a-In-Ga-O (In:Ga = 1:2) containing an O_i defect, at a site where it rests at charge 0 as a peroxide ion, with O bonded to Ga at 1.95 Å, In at 2.36 Å, and O bonded to Ga at 1.91 Å, In at 2.17 Å
functional: HSE06 (relaxed in HSE06)
remark: a learned potential made the glass; not checked against measurements, and a related check on crystals missed; one site in one model; includes a lasting rearrangement of the glass
effective correlation energy U: -0.28 eV

second transition state in the aqueous cleavage of the Si-N bond of Si(NHSiH3)2F-NHSiH3 (a cluster model of silicon nitride) by HF with H3O⁺, 3 further explicit waters, etchant at 1 mol/L, its parts already together, associative path; at this point: H transfer
functional: ωB97M-V/SMD//B3LYP-D4
Si-N Wiberg bond order (bond to the leaving group): 0.83
IAO net charge q(Si) of the central atom: 1.84 e
net atomic charge of the leaving N from IAO population analysis: -1.16 e

non-crystalline InGaZnO₄ formed by cooling at 3 kelvin per picosecond, Zn atom (neighbours O at 1.87, 1.89, 2.13 and 2.18 Å; nearest metal Zn at 2.85 Å; 2.38 Å from the defect) at an O vacancy (charge +2; the missing O was bonded to 1 In, 2 Ga and 1 Zn; nearest metals In at 2.2 Å, Zn at 2.4 Å, Ga at 2.5 Å, Ga at 2.8 Å and In at 3.1 Å)
functional: LAK on r2SCAN geometries
remark: such values missed their lab check; a learned potential made the glass; the sign means little, as η is near 1
C_Q(⁶⁷Zn): -40.6 MHz
quadrupole asymmetry parameter η: 0.91

[Zn(C₅H₅N)(H₂O)₅]²⁺ in aqueous solution, octahedral, singlet, ligand bound by 1 ring N; ligand, in any protonation state: pyridine
functional: ωB97M-V/SMD//B3LYP-D4 with no outer waters
IAO charge on Zn: 1.56 e
intrinsic atomic orbital charge on the pyridine ligand: 0.10 e
mean IAO fragment charge per aquo ligand: 0.07 e
max q_IAO(H): 0.434 e

gaseous AlMe(acac)⁺, singlet, cation of: (acetylacetonato)(methyl)aluminium
functional: ωB97X-D3(BJ)
central atom–ligand distance d(Al–C): 1.901 Å
central atom–ligand distance d(Al–O): 1.747 Å
C–Al–O interatomic angle: 130 deg
θ(O–Al–O): 100 deg

a-Ga-Zn-O (cation ratio Ga:Zn = 1:1), Zn atom (with a share of the trapped electrons; neighbours O at 1.93, 2.08 and 2.14 Å; nearest metal Ga at 2.41 Å; 3.67 Å from the defect) at interstitial H (charge -1; as a hydroxyl; nearest metals Ga at 2.4 Å, Zn at 2.4 Å, Ga at 2.7 Å, Ga at 2.8 Å and Ga at 2.8 Å)
functional: r²SCAN
remark: not checked against measurements; a learned potential made the glass; metals trap two of the electrons, and in HSE06 such forms are almost never as stable as charge +1; includes a lasting rearrangement of the glass; without the cell's charged background, about 0.2 eV higher per unit of positive charge; with the core hole its sign may differ
initial-state ΔBE(Zn 1s) vs. the Zn mean in the defect-free film: 0.20 eV
initial-state zinc 1s core-electron binding energy minus that of the same atom without the defect: 0.21 eV

amorphous Ga2O3, O atom (bonded to 3 Ga; 3.62 Å from the defect) (the higher in coupling of 2 such) at an O vacancy holding one H (charge -1; as H on metal; the missing O was bonded to 3 Ga; nearest metals Ga at 1.7 Å, Ga at 1.8 Å, Ga at 2.5 Å, Ga at 3.0 Å and Ga at 3.7 Å)
functional: LAK on r2SCAN geometries
remark: such values missed their lab check; a learned potential made the glass; metals trap two of the electrons, and in HSE06 such forms are almost never as stable as charge +1; the sign means little, as η is near 1
¹⁷O quadrupolar coupling constant C_Q: 3.19 MHz

cubic ZnTe, H hopping between interstitial positions, path: the lowest for long-range travel, charge +1
functional: PBEsol
remark: a rival form or path lies close; not checked against measurements
ΔV_m (> 0 if the migration barrier rises under compression): -7.1 Å^3
dE_m/dε for in-plane biaxial strain, (001) plane (ε > 0 in tension, min. over orientations): 8 meV/%
highest slope of migration energy vs. tensile biaxial strain in the (001) plane among hop orientations: 43 meV/%
minimum strain derivative of the migration barrier over orientations, uniaxial stress along [110] (tensile strain positive): 4 meV/%
upper limit over orientations of the slope of hopping barrier versus tensile strain, uniaxial loading along [110]: 41 meV/%

OH-terminated amorphous Al₂O₃ (7.2 OH nm⁻²), reaction Mo(cht)(CO)3 → Mo(cht)(CO)2* + CO (Mo(cht)(CO)3 = tricarbonyl(cycloheptatriene)molybdenum) at a full inhibitor layer of aniline (bound by aniline + OH* → C6H6N* + H2O; 4.5 per nm²), less one molecule per cell,, 1.11 nm² cell, gas at 10 Pa
functional: transition-state theory on r2SCAN+rVV10
remark: not checked against measurements; from a constrained structure, not a true saddle; one patch of a glass that a learned potential made; the final products' energy is unknown; the slab has a lower form; with estimated vibrations
log10 of the site-normalized net reaction rate in s⁻¹ at 150 °C, with competing channels neglected: -50.1
log10 of the site-normalized net reaction rate in s⁻¹ at 250 °C, with competing channels neglected: -40.9
log10 of the site-normalized net reaction rate in s⁻¹ at 350 °C, with competing channels neglected: -34.7

dissociation of adsorbed Zn(C₂H₅)(acac) into adsorbed Zn(C₂H₅) and adsorbed acetylacetonate on the (111) surface of Cu, acac: acetylacetonate
functional: RPBE//rev-vdW-DF2
transition-state energy relative to the gas-phase reactant: 0.82 eV

gaseous Mo(CO)(PH3)⁺, sextet, cation of: carbonyl(phosphine)molybdenum
functional: ωB97X-D3(BJ)
Mo–C distance: 2.232 Å
Mo–P distance: 2.586 Å
C–Mo–P interatomic angle: 180 deg

Cu/Rh(111) (single adatom, 3% biaxial compression)
functional: RPBE
remark: the same calculation in r2SCAN+rVV10 missed its lab check on metal adatoms
ΔE_ads from the free atom (negative = exothermic): -2.560 eV

4H-SiC, defect pair of N replacing C and P replacing C, 4H polytype, charge 0, on the C site with 4 Si at 1.89 Å and the C site with 4 Si at 1.88 to 1.90 Å
functional: r²SCAN
remark: such values missed their lab check; the frozen core may make Si's shifts 10 to 20% too large
initial-state ΔBE(Si 2p) vs. defect-free crystal (single atom at r = 1.5 Å from defect center): -0.08 eV
Si 2p ΔBE (initial state, defective minus perfect crystal, 2-atom average at 2.4 Å from the defect center): 0.48 eV
Si 2p ΔBE (initial state, defective minus perfect crystal, 2-atom average at 2.6 Å from the defect center): 0.07 eV
initial-state ΔBE(Si 2p) vs. defect-free crystal (single atom at r = 3.1 Å from defect center): 0.20 eV
initial-state ΔBE(Si 2p) vs. defect-free crystal (single atom at r = 3.6 Å from defect center): 0.08 eV
initial-state ΔBE(Si 2p) vs. defect-free crystal (single atom at r = 4.4 Å from defect center): 0.00 eV

the gas-phase dissociative electron attachment e⁻ + SnF3(NH2) → SnF2(NH2) + F⁻
functional: CCSD(T)//ωB97X-D3(BJ)
remark: not checked against measurements
thermochemical threshold at 0 K: 1.43 eV

tricarbonyl(1,3-cyclohexadiene)ruthenium adsorbed on Si0.5Ge0.5(100)-(2×1), with one H on each dimer atom, coverage 0.82 per nm², intact
functional: r2SCAN+rVV10
remark: one random arrangement of the alloy
Bader net charge on the adsorbed molecule or its fragments: -0.04 e
shift in the local vacuum level above the surface upon adsorption: -0.53 eV

SiHBr on the (321) surface of molybdenum
functional: optB88-vdW//rev-vdW-DF2
remark: the same calculation in rev-vdW-DF2 missed its lab check; some starts fell apart, so it may be short-lived
E_form (ref. SiH₄(g), HBr(g), H₂(g)): -3.08 eV

an isolated pair of neutral Ru and In atoms, lowest electronic state found, spin-unrestricted
functional: scalar-relativistic r2SCAN
⟨S²⟩ at 1.4 Å: 0.76
⟨S²⟩ at 1.5 Å: 0.75
⟨S²⟩ at 1.6 Å: 0.81
⟨S²⟩ at 1.8 Å: 3.78
⟨S²⟩ at 2 Å: 3.79
⟨S²⟩ at 2.2 Å: 3.80

RuLaSi₃ (I4mm, tetragonal), r2SCAN structure
functional: PBEsol + Boltzmann transport with a constant mean free path
remark: the same calculation in r2SCAN missed its lab check
apparent carrier concentration from the magnitude of the mean Hall coefficient at 295 K: 4.98 ×10²² cm⁻³
Hall mobility per nm of mean free path at 295 K: 0.740 cm2/V·s

interstitial-type Na defect near the boundary of a SiO₂ layer on Si₃N₄, 2.9 Å into the amorphous SiO2 from interface 2, bonded to 6 O at charge +1, Fermi level at the VBM of amorphous Si3N4, against bcc Na
functional: HISS
remark: one site in one model; a hybrid's energy for a metal is a doubtful reference; not checked against measurements
ΔH_f (q = +1): -4.08 eV

the reaction MoO(NH3)* → MoO* + NH3* on Mo/N-terminated β-Mo2N(001)
functional: harmonic transition-state theory on optB88-vdW//rev-vdW-DF2
remark: the same calculation in rev-vdW-DF2 missed its lab check on barriers
log10 of the forward rate coefficient in s⁻¹ at 200 °C: 1.6
log10 of the forward rate coefficient in s⁻¹ at 300 °C: 3.7
log10 of the forward rate coefficient in s⁻¹ at 400 °C: 5.1

gaseous TeO⁺, cation of: tellurium monoxide
functional: ωB97M-V//ωB97X-D3(BJ)
GS spin multiplicity: 2

a-Si₃N₄ with 4.3 NH₂/nm² and 4.3 NH/nm², reaction hexyne → C6H10* (in which the surface's Si-N bond parts; hexyne = 3-hexyne), 1.16 nm² cell
functional: ωB97M-V//r2SCAN+rVV10
remark: not checked against measurements; its edge-sharing tetrahedra may be unusually reactive; one patch of a glass that a learned potential made; the reference surface relaxed to a lower form; the slab has a lower form; the surface rearranged as it relaxed
ΔE_rxn (separated reactants → adsorbed products, surface annealed): -1.69 eV

2H-WSe2 (P63/mmc) with V on 2% of the W sites (3.2×10²⁰ cm⁻³), bulk layered crystal, periodic array of neutral dopants, at the undoped r2SCAN+rVV10 lattice, no spin-orbit coupling
functional: r2SCAN on r2SCAN+rVV10 geometries
remark: the same calculation in HSE06 missed its lab check; the sampled k-points may miss some valleys
conductivity effective mass of the undoped host with an equal hole concentration in jellium: 0.858 m0
unscreened ħω_p (undoped host, same hole concentration in jellium): 0.720 eV

periodic (111) heterostructure of alternating SrTiO₃ and LaAlO₃ perovskite layers, 1 and 1 cation planes in turn, stress-free, space group I-4
functional: DD-PBE0 on r2SCAN+rVV10 geometries
remark: not checked against measurements; its symmetry isn't settled
theoretical bandgap: 4.83 eV